DFT results

We ran DFT-PBEsol on hexagonal NbTiAlC (P-6m2) and found that its near-Fermi-level density of states (DOS, window half-width ≈ 0.4 eV) is 0.348 states/eV per atom and its energy relative to the P-3m1 ordering is -23.85 meV atom⁻¹. When hexagonal La5Pb3 (P6_3/mcm) ((0001) biaxial strain, ε = +2.4%) is calculated with DFT (r2SCAN), the near-Fermi-level density of states (DOS, window half-width ≈ 0.4 eV) is 0.973 states/eV per atom, the strain-induced change in total energy is 13.11 meV atom⁻¹ and the direction-averaged in-plane stress σ_ip (positive for tension) is 2.370 GPa. We ran DFT-PBEsol on monoclinic NiAg3In8 (C2) (uniaxial strain ε = +1% along [001]) (remark: doubtful) and found that its near-Fermi-level density of states (DOS, window half-width ≈ 0.4 eV) is 0.380 states/eV per atom. When monoclinic ZrTa2Nb3N6 (C2/m) (under 4 GPa pressure) is calculated with DFT-PBEsol, the near-Fermi-level density of states (DOS, window half-width ≈ 0.4 eV) is 0.399 states/eV per atom. We ran DFT-PBEsol on orthorhombic Ni2GeO4F2 (Pnma) and found that its near-Fermi-level density of states (DOS, window half-width ≈ 0.4 eV) is 0.364 states/eV per atom, its spin polarisation in the vicinity of the Fermi level is 66.05 % and its highest spin moment of any atom is 0.756 μB. When trigonal ZrNbN2 (P3m1) is calculated with DFT-PBEsol, the near-Fermi-level density of states (DOS, window half-width ≈ 0.4 eV) is 0.388 states/eV per atom. When monoclinic Ta3NbTi2C6 (C2) (under 5 GPa pressure) is calculated with optB88-vdW, the near-Fermi-level density of states (DOS, window half-width ≈ 0.4 eV) is 0.314 states/eV per atom. We ran WC on orthorhombic Pt3PdSi2 (Amm2) ((010) biaxial strain, ε = -2%) and found that its near-Fermi-level density of states (DOS, window half-width ≈ 0.4 eV) is 0.179 states/eV per atom. We ran DFT (r2SCAN) on monoclinic SnSi5C4Ge2 (Cm) and found that its near-Fermi-level density of states (DOS, window half-width ≈ 0.4 eV) is 0.075 states/eV per atom. We ran WC on BaMo6S8 Chevrel phase ((0001) biaxial strain, ε = -0.8%) (remark: doubtful) and found that its near-Fermi-level density of states (DOS, window half-width ≈ 0.4 eV) is 0.469 states/eV per atom. We ran DFT-PBEsol on Ti2GeSi3 (C222) (+5.4% shear strain between [010] and [001]) and found that its near-Fermi-level density of states (DOS, window half-width ≈ 0.4 eV) is 0.363 states/eV per atom, its strain-induced change in total energy is 10.43 meV atom⁻¹ and its stress in shear is 4.253 GPa. When tetragonal Cr5B3 (I4/mcm) (uniaxial strain ε = -3.6% along [001]) is calculated with DFT-PBEsol, the near-Fermi-level density of states (DOS, window half-width ≈ 0.4 eV) is 0.750 states/eV per atom. We ran DFT-PBEsol on orthorhombic ordered CoS0.5Se0.5 (C222) (at the lattice parameters of Fe2SSe) and found that its near-Fermi-level density of states (DOS, window half-width ≈ 0.4 eV) is 1.163 states/eV per atom and its highest spin moment of any atom is 1.486 μB. We ran DFT (r2SCAN) on trigonal Sb3B5N8 (P3m1) (at the lattice parameters of Al3B5N8) and found that its near-Fermi-level density of states (DOS, window half-width ≈ 0.4 eV) is 0.090 states/eV per atom. We ran DFT-PBEsol on sigma-Ta2Al (P42/mnm) (+1% uniaxial strain along [110]) and found that its near-Fermi-level density of states (DOS, window half-width ≈ 0.4 eV) is 0.632 states/eV per atom, its strain-induced change in total energy is 1.347 meV atom⁻¹ and its axial stress under uniaxial loading (tensile positive) is 2.614 GPa. We ran r2SCAN+rVV10 on monoclinic In3Al2GaSb3As3 (Cm) and found that its near-Fermi-level density of states (DOS, window half-width ≈ 0.4 eV) is 0.057 states/eV per atom. We ran DFT-PBE on Sn5Si7 (Cm) (on the lattice of Ge5Si7) and found that its near-Fermi-level density of states (DOS, window half-width ≈ 0.4 eV) is 0.073 states/eV per atom. When tetragonal NiPtAg2Ru4 (P4/mmm) (at the lattice parameters of NiPtAg2Cu4) is calculated with DFT-PBEsol, the near-Fermi-level density of states (DOS, window half-width ≈ 0.4 eV) is 1.271 states/eV per atom. When orthorhombic cadmium monoxide (CdO) (Pmn2_1) (at the lattice parameters of SnO) is calculated with DFT (LDA) (remark: doubtful), the near-Fermi-level density of states (DOS, window half-width ≈ 0.4 eV) is 0.095 states/eV per atom. We ran DFT-PBEsol on orthorhombic Nb2PtPdSi2 (Pmn2_1) ((001) biaxial strain, ε = +3%) and found that its near-Fermi-level density of states (DOS, window half-width ≈ 0.4 eV) is 0.561 states/eV per atom, its strain-induced change in total energy is 28.15 meV atom⁻¹ and its direction-averaged in-plane stress σ_ip (positive for tension) is 9.917 GPa. We ran DFT-PBEsol on orthorhombic Te2SO9 (Cmmm) (under 8 GPa pressure) and found that its near-Fermi-level density of states (DOS, window half-width ≈ 0.4 eV) is 0.210 states/eV per atom. When rhombohedral Ta6Cr7 (R-3m) is calculated with DFT-PBE, the near-Fermi-level density of states (DOS, window half-width ≈ 0.4 eV) is 0.894 states/eV per atom, the VRH shear modulus G is 76.99 GPa, the Young's modulus (Voigt–Reuss–Hill average) is 207.7 GPa, the elastic modulus C11 is 334.8 GPa, the elastic modulus C12 is 181.0 GPa and the elastic modulus C13 is 173.6 GPa. When orthorhombic Nb4CN3 (Pmm2) (+2.25% shear deformation between [100] and [001]) is calculated with DFT-PBE, the near-Fermi-level density of states (DOS, window half-width ≈ 0.4 eV) is 0.322 states/eV per atom, the strain-induced change in total energy is 3.496 meV atom⁻¹ and the stress in shear is 4.418 GPa. When trigonal CoAg2Al3 (P3m1) (nonmagnetic calculation) is calculated with DFT-PBEsol, the near-Fermi-level density of states (DOS, window half-width ≈ 0.4 eV) is 0.595 states/eV per atom and the energy relative to the ferromagnetically initialized state is 29.13 meV per Co atom.